Simulation summary

ordered Rb0.5K0.5C in Pnma, orthorhombic | r²SCAN | enthalpy of formation 0.15 eV atom⁻¹
As$_3$Li$_3$Mn$_2$Zn in P3m1 | r²SCAN+rVV10 | enthalpy of formation -0.63 eV atom⁻¹
AsBe$_2$CaP in Pnma | r²SCAN | enthalpy of formation -0.78 eV atom⁻¹
YFe2Si2 in I4/mmm | GGA-PBE | enthalpy of formation -0.68 eV atom⁻¹
CuF$_3$FeO in P2$_1$ | r²SCAN+rVV10 | enthalpy of formation -1.99 eV atom⁻¹
BaHf$_2$O$_6$Sr in Pmma | r²SCAN+rVV10 | enthalpy of formation -3.71 eV atom⁻¹
betaII-lithium cobalt silicate | r²SCAN | enthalpy of formation -2.35 eV atom⁻¹
Se$_3$TaTl in P6$_3$mc | r²SCAN+rVV10 | enthalpy of formation -0.71 eV atom⁻¹
CaMg4ZnP4 in P3m1 | r²SCAN+rVV10 | enthalpy of formation -0.89 eV atom⁻¹
FeMo$_2$O$_7$ in P2$_1$/c | r²SCAN+U | enthalpy of formation -1.84 eV atom⁻¹
GeNi$_2$Sc in R$\bar{3}$m | r²SCAN | enthalpy of formation -0.55 eV atom⁻¹
Na2MnCl4 in Pbam | r²SCAN | enthalpy of formation -1.89 eV atom⁻¹
NiP$_2$Si in P$\bar{4}$m2 | r²SCAN | enthalpy of formation -0.32 eV atom⁻¹
NaFeF$_4$ (sodium tetrafluoroferrate) in P$\bar{3}$ | r²SCAN | enthalpy of formation -2.73 eV atom⁻¹
Eu(OH)3 in Pmn21 | r²SCAN+rVV10 | enthalpy of formation -1.86 eV atom⁻¹ [measured: Eu(OH)3 (P63/m): formation enthalpy -1332 kJ/mol (298 K)]
BaCuLuSTe$_2$ in Cmcm | r²SCAN | enthalpy of formation -1.58 eV atom⁻¹
TiGe$_2$ (titanium digermanide) in Cmcm | GGA-PBE | enthalpy of formation -0.41 eV atom⁻¹
MnF$_3$ (manganese(III) fluoride) in C2/m | r²SCAN+U | enthalpy of formation -2.66 eV atom⁻¹ [measured: MnF3 (C2/c): formation enthalpy -1071.1 kJ/mol (298 K)]
BO$_3$W in R$\bar{3}$c | r²SCAN | enthalpy of formation -1.89 eV atom⁻¹
AsLaZr in I4/mmm | r²SCAN | enthalpy of formation -1.13 eV atom⁻¹
SrCrHO2 in P3121 | GGA-PBE | enthalpy of formation -1.80 eV atom⁻¹
Cr$_2$F$_6$Rb in F222 | r²SCAN+U | enthalpy of formation -2.92 eV atom⁻¹
CsBiF$_6$ (cesium hexafluorobismuthate) in R$\bar{3}$ | r²SCAN+rVV10 | enthalpy of formation -2.45 eV atom⁻¹
BrCl (bromine monochloride) in P$\bar{1}$ | r²SCAN+rVV10 | enthalpy of formation -0.03 eV atom⁻¹
Sr3PtI4 in P63/m | r²SCAN+rVV10 | enthalpy of formation -1.60 eV atom⁻¹
KMn$_2$P$_2$ in Pnma | r²SCAN | enthalpy of formation -0.54 eV atom⁻¹
O$_4$PbSc$_2$ in Cmcm | r²SCAN | enthalpy of formation -2.99 eV atom⁻¹
KLi2AlF6 in C2/m | GGA-PBE | enthalpy of formation -3.20 eV atom⁻¹
MgSiAsP in Pmc21 | r²SCAN+rVV10 | enthalpy of formation -0.43 eV atom⁻¹
Ga$_3$Lu$_3$O$_{14}$Si$_2$Zn in P321 | HSE06 | enthalpy of formation -2.68 eV atom⁻¹
TlLuZrS6 in Pmmm | r²SCAN+rVV10 | enthalpy of formation -1.35 eV atom⁻¹
MgSO$_3$·5H$_2$O in P1, non-spin-polarized | r²SCAN+rVV10 | enthalpy of formation -1.31 eV atom⁻¹